GGA-PBEsol gives NbScHfB6 (space group P-6m2, No. 187) a polycrystalline longitudinal elastic wave velocity vl of 8.939 km s⁻¹, a transverse acoustic velocity vT in polycrystalline form of 5.815 km s⁻¹ and a Debye temperature from elastic wave velocities of 898.4 K.
PET-OMat-S (machine-learned potential) gives ScIrCoGa (space group F-43m) a polycrystalline longitudinal elastic wave velocity vl of 5.018 km s⁻¹, a transverse acoustic velocity vT in polycrystalline form of 2.599 km s⁻¹ and a Debye temperature from elastic wave velocities of 355.3 K.
GGA-PBEsol predicts that CoTi3Zr3SeS (space group P-6, No. 174) has a polycrystalline longitudinal elastic wave velocity vl of 6.220 km s⁻¹, a transverse acoustic velocity vT in polycrystalline form of 3.493 km s⁻¹ and a Debye temperature from elastic wave velocities of 457.0 K.
HSE06 gives AgCuPd2La2Ca2 (space group Cm, No. 8) a polycrystalline longitudinal elastic wave velocity vl of 3.532 km s⁻¹, a transverse acoustic velocity vT in polycrystalline form of 1.789 km s⁻¹ and a Debye temperature from elastic wave velocities of 201.8 K.